Computed values

At the r2SCAN+rVV10 level, the (331) surface of YPdPo [F-43m] shows a surface energy σ of 0.7 J m-2.

At the r2SCAN level, TlCu4Se3 [Pnnm] shows a ρ of 7.37 g cm⁻³, a signed distance to the hull of all other phases (positive above) of 21 meV/atom, an energy of cohesion of 3.39 eV per atom and a DOS at E$_F$ of 0.46 per eV per atom.

According to PBE, CuNaSe (111) [#129] has a surface energy σ of 0.3 J m-2.

At the the study of doping limits (r2SCAN+rVV10, against HSE06's band edges) level, BaTe$_4$Y$_2$ [#62] shows a Fermi-level limit for hole doping, measured upward from the top of the valence band of -0.68 eV and an n-type doping limit (E$_{CBM}$ − E$_F$) of -0.86 eV.

At the DD-RSH-CAM with spin-orbit coupling level, Zn6S5 [I-4m2] shows a calculated DD-RSH-CAM minimum direct gap minus fundamental gap of 0.11 eV.

According to r2SCAN, ErMn$_{2}$Ge$_{2}$ [I4/mmm] has a ΔE$_f$ of -0.6 eV per atom.

At the PBE level, Ir(111) (ε = +1.5%, T = 250 °C) shows an ε$_d$ − E$_F$ of -2.33 eV, a min. ΔE$_{ex}$ with the 2nd layer of 0.00 eV, a C-O stretch freq. (CO, top site) of 2045 cm⁻¹ and a fractional surface coverage (θ) of CO of 0.50 ML.

According to r2SCAN, B$_2$LaRh$_3$ [#12] has a ρ of 8.98 g cm⁻³, a signed distance to the hull of all other phases (positive above) of 201 meV/atom, an energy of cohesion of 5.98 eV per atom and a DOS at E$_F$ of 0.23 per eV per atom.

At the r2SCAN level, P$_2$Ru$_2$Th (103) [#139] shows a surface energy σ of 1.2 J m-2.

At the HSE (25% exact exchange, 33% in cubic BN) defect energies in mass action level, BP:Be ([Be] = 10^17.3 cm⁻³, growth temperature 850 °C, anion share 0.6) shows a decimal logarithm of the hole number density per cubic centimetre of 17.19 and a dopant chemical potential relative to saturation of -0.206 eV.

According to r2SCAN (on a learned potential's structures, which DFT didn't relax again where its forces were small, with any size correction from that potential's own relaxations), calcium scandium oxide [#227] (ion: Ca, by: vacancy, directions: 3) has a 3D Ca vacancy migration barrier of 0.57 eV.

According to r2SCAN+rVV10, LaAlN2 [P3121] has a ρ of 5.54 g cm⁻³ and an energy of cohesion of 6.04 eV per atom.